Calculated properties

r²SCAN+rVV10 predicts that rutile-structured TiO2 with 2 indium substituted for titanium and 1 missing oxygen atom per 16 formula units (lowest arrangement found, stress-free, space group P1) (remark: not checked against measurements; the rutile cell can't hold a distortion that may lower it) has an average length of the bonds to titanium of 1.935 Å, a minimum Ti bond distance d_min of 1.767 Å, an effective CN of Ti atoms of 5.5, a maximum Ti displacement from the ideal position of 0.42 Å, an average length of the bonds to indium of 2.136 Å and a minimum In bond distance d_min of 2.105 Å.

r²SCAN+rVV10 gives a rutile cell of 16 TiO2 formula units in which 2 La and 1 W occupy Ti sites (lowest arrangement found, stress-free, space group P1) (remark: not checked against measurements; the rutile cell is partly reconstructed; the rutile cell can't hold a distortion that may lower it) an average length of the bonds to titanium of 1.925 Å, a minimum Ti bond distance d_min of 1.788 Å, an effective CN of Ti atoms of 5.2, a maximum Ti displacement from the ideal position of 0.58 Å, an average length of the bonds to tungsten of 1.886 Å and a minimum W bond distance d_min of 1.775 Å.